Compound & Space group & System & Theory & Remark & Result & experimental value \\
\hline
ZrRu2Si2 & I4/mmm & - & DFT (r2SCAN) & - & lattice parameter a 4.078 Å; length of lattice vector c 9.330 Å; D$_{calc}$ 7.481 g/cc; mean NN distance 2.492 Å; mean bond length at the Si site for 5-fold coordination 2.346 Å & - \\
cubic TaRu$_2$Fe & Fm$\bar{3}$m, no. 225 & - & vdW-DF2 & - & volume per atom 16 Å³/atom & - \\
IrRh2Ni5 & I4/mmm & neutral Rh-on-Ir antisite, 32-atom cell & r2SCAN+rVV10 & - & density of states within about 0.4 eV of the Fermi energy 1.173 states/eV per atom; near-E$_F$ spin polarization -44.00 %; total magnetic moment per cell 25.56 μB; maximum site-projected spin moment 0.987 μB & - \\
monoclinic SrCuMnTe$_3$ & P2$_1$/m, no. 11 & (010)-oriented surface, 8.3 Å slab & DFT (r2SCAN) & - & surface formation energy 0.4 J/m² & - \\
orthorhombic Cs$_2$MnSe$_2$ & Ibam, no. 72 & neutral native Se interstitial (Se$_\text{i}$), supercell size: 30 atoms, reference: pure elements & SevenNet-l3i5 (machine-learned potential) & not the ground state & formation energy 0.4 eV & - \\
Al3 Ga1 In1 P5 & R3m, no. 160 & (11$\bar{2}$0) face, slab thickness = 7.8 Å & DFT (PBEsol) & - & valence band maximum below the vacuum level 5.6 eV & - \\
hexagonal ordered Mg$_{0.5}$Zn$_{0.5}$O & P6$_3$mc, no. 186 & - & r2SCAN+D4 & - & calculated widest DOS gap near the Fermi level E$_F$ 2.265 eV; calculated occupied-unoccupied gap 2.265 eV & Mg0.5Zn0.5O (alloy): band gap = 4.5 eV (film, metastable solid solution) \\
orthorhombic HgZn$_2$S$_2$Te & Imm2, no. 44 & (100)-oriented surface, 8.0 Å slab & HISS+SOC & doubtful: this k-mesh is coarse for a metal & valence band maximum below the vacuum level 6.3 eV & - \\
Zr3Ni & Cmcm & Zn substituting for Ni, 1 in 6 & DFT (PBEsol) & - & density of states within about 0.4 eV of the Fermi energy 1.095 states/eV per atom & - \\
tetragonal ZrCrB & P4/nmm, no. 129 & - & DFT (LDA) & - & volume per atom 12 Å³/atom & - \\
orthorhombic Mg$_3$SSe$_2$ & Immm, no. 71 & (100)-oriented surface, 9.5 Å slab & BEEF-vdW & doubtful: it includes the strain energy of another functional's geometry & surface formation energy 0.9 J/m² & - \\
Zr2TiVN4 & R3m & - & PET-OMAD-S (machine-learned potential) & - & B$_0$ 256 GPa & - \\
tetragonal CsKNa$_2$Se$_2$ & P4mm, no. 99 & - & DFT (PBEsol) & - & hole effective mass m$_h$* harmonically averaged over directions 1.099 m_0 & - \\
trigonal InGa$_4$Al$_3$Se$_8$ & P3m1, no. 156 & Ge-for-Al substitution (Ge$_\text{Al}$) (site 1 of 3), 1 out of 12 & rVV10 & doubtful: the moment doesn't fit the electron count, so bands are partly filled on this k-mesh & total magnetic moment per cell 0.556 μB; maximum site-projected spin moment 0.095 μB & - \\
Sr5Au2Ag & Fmmm & In substituting for Au, 1 in 8 & optB86b-vdW & - & density of states within about 0.4 eV of the Fermi energy 0.724 states/eV per atom & - \\
tetragonal SrMg$_2$In$_9$ & P4/mmm, no. 123 & neutral antisite Sr on the In sublattice (Sr$_\text{In}$) (site 3 of 4), simulation box of 24 atoms & DFT (PBEsol) & - & density of states within about 0.4 eV of the Fermi energy 0.447 states/eV per atom & - \\
rhombohedral Co$_3$Ni$_2$ & R$\bar{3}$m, no. 166 & (0001)-oriented surface, 10.0 Å slab & N12 & doubtful: it includes the strain energy of another functional's geometry & surface formation energy 2.0 J/m² & - \\
RbTlC2O6 & R-3 & neutral H interstitial, 30-atom cell, from the pure elements & DFT (PBEsol) & - & formation energy -0.1 eV & - \\
trigonal PbZnTe$_2$ & P3m1, no. 156 & two-dimensional structure, number of layers: 1 & r2SCAN+D3(BJ) & - & cleavage energy E$_{cl}$ 0.3 J/m² & - \\
ZrAu2Al2 & P4/nmm & (100) surface, 4.1 Å film & r2SCAN+SOC & - & E$_{vac}$ − E$_F$ 4.3 eV & - \\
monoclinic Ti$_3$Cu$_2$Al$_4$ & C2/m, no. 12 & (010)-oriented surface, 8.5 Å slab & hybrid DFT (HSE06) & - & E$_{vac}$ − E$_F$ 4.5 eV & - \\
rhombohedral PtAgCu$_5$Al & R3m, no. 160 & Pb-for-Ag substitution (Pb$_\text{Ag}$), 1 out of 4 & r2SCAN+SOC & - & density of states within about 0.4 eV of the Fermi energy 0.320 states/eV per atom & - \\
hexagonal Nb$_2$Cr$_3$Si & P6$_3$/mmc, no. 194 & Al-for-Si substitution (Al$_\text{Si}$), 1 out of 6 & r2SCAN+rVV10 & - & density of states within about 0.4 eV of the Fermi energy 0.526 states/eV per atom & - \\
tetragonal Nb$_4$O$_5$ & P4$_2$/nmc, no. 137 & Se-for-O substitution (Se$_\text{O}$) (site 1 of 2), 1 out of 20 & M11-L & - & density of states within about 0.4 eV of the Fermi energy 0.352 states/eV per atom & - \\